{"compound": "p(2×2)-O/Ir(111) (0.25 ML, fcc hollow)", "system": "Cl atom (in Cl3Si; bonded to Si, and to Ir of the surface) of reacted SiCl4 (split into Cl3Si (on Ir and O) and Cl (on Ir)), coverage = 0.98/nm2", "method": "RPBE ΔSCF on r²SCAN+rVV10 geometries", "remark": "its lab check passed, but had no case like this; other products may be lower", "Cl 2p3/2 core-level binding energy relative to EF (calibrated against one experimental peak) [eV]": 199.39}
{"compound": "Si(100)-(2×1) with every dimer capped by one NH2 and one H, the NH2 groups aligned on one side of the row", "system": "Cl atom (in Cl2MoO; bonded to Mo; one of 2 alike) of reacted MoO2Cl2 (split into Cl2MoO (on N) and O (on Si)), coverage = 0.85/nm2", "method": "r²SCAN ΔSCF on r²SCAN+rVV10 geometries", "remark": "its lab check passed, but had no case like this; other products may be lower", "Cl 2p3/2 core-electron binding energy (CEBE) from the adsorbate-free substrate's vacuum level on a scale anchored to one measured line [eV]": 201.65}
{"compound": "bare a-InGaZnO4 surface", "system": "Cl atom (bonded to Si, and to Ga of the surface) of intact adsorbed SiHCl3, coverage = 0.86/nm2", "method": "HSE06 ΔSCF on r²SCAN+rVV10 geometries", "remark": "its lab check passed, but had no case like this; one small patch, and a learned potential made the glass; partly dissociated, with a bond stretched by over 18%; at best metastable, as a reacted form is lower", "Cl 2p3/2 core-electron binding energy (CEBE) from the adsorbate-free substrate's vacuum level on a scale anchored to one measured line [eV]": 205.25}
{"compound": "α-cristobalite SiO2(101) with 2.4 OSiMe3 and 2.4 OH per nm²", "system": "Cl atom (bonded to Ta; Cl-Ta 2.26 Å) of intact adsorbed TaCl5, coverage 0.61 per nm²", "method": "PBEsol ΔSCF on r²SCAN+rVV10 geometries", "remark": "its lab check passed, but had no case like this; one of several forms of this termination", "Cl 2p3/2 core-electron binding energy (CEBE) from the adsorbate-free substrate's vacuum level on a scale anchored to one measured line [eV]": 204.59}
{"compound": "(2×2)-O/Ru(0001) (0.25 ML, hcp hollow)", "system": "Cl atom (bonded to Ta, and to 2 Ru of the surface) of intact adsorbed TaCl5, coverage = 0.99/nm2", "method": "r²SCAN ΔSCF on r²SCAN+rVV10 geometries", "remark": "its lab check passed, but had no case like this", "Cl 2p3/2 core-level binding energy relative to EF (calibrated against one experimental peak) [eV]": 198.82}
{"compound": "bare Mo(110)", "system": "Cl atom (bonded to 3 Mo of the surface; one of 3 alike) of reacted SiHCl3 (split into SiH (on Mo) and 3 × Cl (on Mo)), coverage 0.89 per nm²", "method": "PBEsol ΔSCF on r²SCAN+rVV10 geometries", "remark": "its lab check passed, but had no case like this; other products may be lower", "Cl 2p3/2 core-level binding energy relative to EF (calibrated against one experimental peak) [eV]": 199.49}
{"compound": "hydroxylated MgO(111) (13.1 bridging OH/nm²)", "system": "Cl atom (bonded to Si; one of 2 alike) of intact adsorbed SiCl4, coverage = 1.09/nm2", "method": "PBEsol ΔSCF on r²SCAN+rVV10 geometries", "remark": "its lab check passed, but had no case like this; a bond of the surface opens", "Cl 2p3/2 core-electron binding energy (CEBE) from the adsorbate-free substrate's vacuum level on a scale anchored to one measured line [eV]": 202.31}
{"compound": "bare W(110)", "system": "Cl atom (bonded to Mo, and to 3 W of the surface; one of 2 alike) of intact adsorbed MoCl5, coverage 0.88 per nm²", "method": "RPBE ΔSCF on r²SCAN+rVV10 geometries", "remark": "its lab check passed, but had no case like this; may be in another magnetic state; at best metastable, as a reacted form is lower", "Cl 2p3/2 core-level binding energy relative to EF (calibrated against one experimental peak) [eV]": 199.56}
{"compound": "bare, unpassivated NiSi(010) (space group No. 62, Pnma setting, b shortest)", "system": "Cl atom (in Cl2HSi; bonded to Si) of reacted SiHCl3 (split into Cl2HSi (on Ni and Si) and Cl (on Si)), coverage = 0.89/nm2", "method": "RPBE ΔSCF on r²SCAN+rVV10 geometries", "remark": "its lab check passed, but had no case like this; the thin slab distorts; the surface is metastable, as it has a lower form; other products may be lower", "Cl 2p3/2 core-level binding energy relative to EF (calibrated against one experimental peak) [eV]": 199.49}
{"compound": "bare a-Al2O3 surface", "system": "Cl atom (in Cl3Hf; bonded to Hf; Cl-Hf 2.30 Å) of reacted HfCl4 (split into Cl3Hf (on Al and O) and Cl (on Al)), coverage = 0.90/nm2", "method": "r²SCAN ΔSCF on r²SCAN+rVV10 geometries", "remark": "its lab check passed, but had no case like this; one small patch, and a learned potential made the glass; other products may be lower", "Cl 2p3/2 core-electron binding energy (CEBE) from the adsorbate-free substrate's vacuum level on a scale anchored to one measured line [eV]": 205.45}
{"compound": "pristine Co(0001)", "system": "Cl atom (in ClSi; bonded to Si) of reacted Si2Cl6 (split into Cl3Si2 (on Co) and 3 × Cl (on Co)), coverage = 1.19/nm2", "method": "r²SCAN ΔSCF on r²SCAN+rVV10 geometries", "remark": "its lab check passed, but had no case like this; other products may be lower", "Cl 2p3/2 core-level binding energy relative to EF (calibrated against one experimental peak) [eV]": 199.15}
{"compound": "clean CoSi2(111) with the surface stacking sequence Si/Co/Si", "system": "Cl atom (in Cl3Hf; bonded to Hf, and to Si of the surface; one of 2 alike) of reacted HfCl4 (split into Cl3Hf (on Co and Si) and Cl (on Co and Si)), coverage = 0.91/nm2", "method": "r²SCAN ΔSCF on r²SCAN+rVV10 geometries", "remark": "its lab check passed, but had no case like this; other products may be lower", "Cl 2p3/2 core-level binding energy relative to EF (calibrated against one experimental peak) [eV]": 198.77}
{"compound": "monoclinic HfO2(-111) hydroxylated to 2.3 bridged and 2.3 terminal OH groups/nm²", "system": "Cl atom (bonded to Al) of intact adsorbed AlCl3, coverage = 0.76/nm2", "method": "HSE06 ΔSCF on r²SCAN+rVV10 geometries", "remark": "its lab check passed, but had no case like this", "Cl 2p3/2 core-electron binding energy (CEBE) from the adsorbate-free substrate's vacuum level on a scale anchored to one measured line [eV]": 202.92}
{"compound": "clean (110) surface of GaAs", "system": "Cl atom (bonded to Ga of the surface) of reacted SiH2Cl2 (split into ClH2Si (on As) and Cl (on Ga)), coverage = 0.74/nm2", "method": "PBEsol ΔSCF on r²SCAN+rVV10 geometries", "remark": "its lab check passed, but had no case like this; other products may be lower", "Cl 2p3/2 core-electron binding energy (CEBE) from the adsorbate-free substrate's vacuum level on a scale anchored to one measured line [eV]": 202.92}
{"compound": "bare monoclinic ZrO2(-111)", "system": "Cl atom (in Cl4Si2; bonded to Si; Cl-Si 2.05 Å) of reacted Si2Cl6 (split into Cl4Si2 (on O and Zr) and 2 × Cl (on Zr)), coverage 0.75 per nm²", "method": "PBEsol ΔSCF on r²SCAN+rVV10 geometries", "remark": "its lab check passed, but had no case like this; other products may be lower", "Cl 2p3/2 core-electron binding energy (CEBE) from the adsorbate-free substrate's vacuum level on a scale anchored to one measured line [eV]": 205.63}
{"compound": "amorphous Si3N4 bearing 4.3 NH2 groups and 4.3 NH groups per square nanometer", "system": "Cl atom (bonded to Cl; accepting an H bond from N) of intact adsorbed Cl2, coverage = 0.86/nm2", "method": "HSE06 ΔSCF on r²SCAN+rVV10 geometries", "remark": "its lab check passed, but had no case like this; one small patch, and a learned potential made the glass; the surface is metastable, as it has a lower form; less sure, as electrons probably drifted into a level that the hole pulls down", "Cl 2p3/2 core-electron binding energy (CEBE) from the adsorbate-free substrate's vacuum level on a scale anchored to one measured line [eV]": 202.09}